Calculated properties

## clean β-Ga<sub>2</sub>O<sub>3</sub>(010) surface, C atom (in C2H6N; bonded to 3 H and N; one of 2 alike) of the adsorbed product of the step SiMe3(NMe2) → SiMe3* + NMe2*, coverage 0.73 per nm²
r²SCAN ΔSCF on r²SCAN+rVV10 geometries results
remark: not checked against measurements; the surface is metastable, as it has a lower form; the product may have lower forms
C 1s binding energy shift vs. C bound to 3 H and N in gas-phase DMATMS: -0.08 eV
initial-state C 1s binding-energy shift vs. C bound to 3 H and N in gas-phase (dimethylamino)trimethylsilane (DMATMS): 1.14 eV
C 1s XPS shift, final-state part (ref. C bonded to 3 H and 1 N in SiMe3(NMe2) gas): -1.22 eV

## elementary step CHCCHCHCHC* → CHCCH* + CHCHC* on Si-terminated IrSi(011) (b < a < c setting)
optB88-vdW//rev-vdW-DF2 results
remark: the same calculation in rev-vdW-DF2 missed its lab check
forward activation barrier from the adsorbed reactant: 1.32 eV

## H-covered Si(001)-2×1, reaction SnH4(g) + H* → SnH3* + H2(g) (exchange with a surface group; the molecule's Sn atom gives one of its own H atoms to the leaving group, and takes the surface's) at a surface Si atom, 2.36 nm² cell
r²SCAN+rVV10 results
zero-point energy correction to the activation energy from the adsorbed state: -0.11 eV
ΔE<sub>ZPE</sub> of the TS with respect to the separated reactants: -0.08 eV
change in the pre-reaction adsorption energy on including ZPE: 0.03 eV
ZPE correction to the reaction energy, separated reactants → separated products: -0.08 eV

## F at the Σ = 9 (221)[1-10] symmetric tilt grain boundary in fcc Rh, substituting for Rh, 2.31 solute atoms per nm²
r²SCAN + Landauer transport results
remark: this method missed its lab check on pure metals' clean boundaries; may not be converged
Δγ<sub>GB</sub> (specific resistance change from the clean GB): 0.051 fΩ m²
specific resistance: 0.455 fΩ m²
average probability of electron reflection: 50.7 %
specific Landauer conductance (per unit area): 1.113 ×10¹⁵ S/m²

## clean (110)-oriented RuAl surface, surface Al atom (bonded to 6 Ru and 4 Al, and to Cl and Si of the adsorbate; level with the adsorbate-free surface's top heavy atom) beside reacted SiCl2 (split into ClSi (on Al and Ru) and Cl (on Al and Ru)), coverage 1.00 per nm²
r²SCAN ΔSCF on r²SCAN+rVV10 geometries results
remark: its lab check passed, but had no case like this; other products may be lower
ΔBE(Al 2p3/2) vs. the substrate peak: 1.00 eV
Al 2p3/2 XPS shift due to initial-state effects, measured from the substrate's own peak: 1.02 eV
final-state term of ΔE<sub>B</sub>(Al 2p3/2) relative to the substrate peak: -0.02 eV

## the reaction SiH2OCH(CH2N(CH3)2)(CH3)* → SiHOCH(CH2N(CH3)2)(CH3)* + H* on Cu(111)
rev-vdW-DF2 results
remark: this method missed its lab check
forward activation barrier from the adsorbed reactant: 0.17 eV

## O vacancy defect near the interface of an amorphous Al<sub>2</sub>O<sub>3</sub> film with a β-Ga<sub>2</sub>O<sub>3</sub>(-201) substrate, 1.1 Å into the β-Ga2O3 from interface 1, total charge 0, reaction: the O vacancy + H2 → 2 H on its cations
r²SCAN + transition-state theory with a kT/h prefactor results
remark: one path at one site in one model; not checked against measurements
decadic logarithm of the forward rate constant in 1/s, corrected for zero-point energy, at 125 °C: 10.9
decadic logarithm of the forward rate constant in 1/s, corrected for zero-point energy, at 400 °C: 12.0
log10 of the ZPE-corrected reverse rate constant in s⁻¹ at 125 °C: -4.0
log10 of the ZPE-corrected reverse rate constant in s⁻¹ at 400 °C: 3.1

## gaseous SiF(NH2)2, name: diamidofluorosilicon
binary-encounter-Bethe (BEB) theory on Hartree-Fock orbitals with an ωB97M-V threshold results
remark: not checked against measurements
k<sub>ion</sub> (Maxwellian electrons, k<sub>BT</sub> = 2 eV): 3.4e-16 m³/s
k<sub>ion</sub> (Maxwellian electrons, k<sub>BT</sub> = 3 eV): 2e-15 m³/s
k<sub>ion</sub> (Maxwellian electrons, k<sub>BT</sub> = 5 eV): 1.1e-14 m³/s
k<sub>ion</sub> (Maxwellian electrons, k<sub>BT</sub> = 10 eV): 5.6e-14 m³/s

## the gas-phase reaction Zn(CH2Ph)Cl → ZnCl + CH2Ph
PBE0-D3(BJ) results
length of the Zn-C bond to the dissociating ligand before dissociation: 1.930 Å
summed Wiberg-Mayer bond order to the departing ligand: 0.61
relaxed force constant of the bond that breaks: 220 N/m
total Bader charge of the departing ligand in the reactant complex: -0.33 e
vertical bond dissociation energy, electronic energy only: 303 kJ/mol

## bare WC(0001), ending in W, reaction MoCl5 → MoCl4* + Cl* at a full inhibitor layer of aniline (bound by aniline → C6H6N* + ½ H2; 3.4 per nm²), 0.88 nm² cell, gas at 10 Pa
transition-state theory on r²SCAN+rVV10 results
remark: not checked against measurements; each molecule is taken to wait as the bound ion; from a constrained structure, not a true saddle; other bonds change too; the top may be a constrained point on the way into the layer; with estimated vibrations
log10(k<sub>rev</sub>/s⁻¹) at 400 °C: -8.9

## the aqueous reaction CH3C(O)OOH + H15FSi10 (SMILES F[Si]12[SiH2][SiH]3[SiH2][SiH]([SiH2][SiH]([SiH2]3)[SiH2]1)[SiH2]2) → CH3COOH + H15FOSi10 (SMILES F[Si]12O[SiH2][SiH]3[SiH2][SiH]([SiH2][SiH]([SiH2]3)[SiH2]1)[SiH2]2), undissociated molecules at 1 mol/L in pure water, no explicit solvent
ωB97M-V/C-PCM//B3LYP-D4 results
remark: checked against only a few measurements
ΔG at 25 °C: -503.2 kJ/mol

## TiC [No. 225], vacancy-assisted Au migration, on C's site, paired with a vacancy of C
PBEsol on r²SCAN geometries results
remark: not checked against measurements; activation energies built on it missed their lab check
migration barrier in all three dimensions: 3.03 eV
energy of the highest solute–vacancy exchange transition state above the lowest-energy solute–vacancy pair: 1.63 eV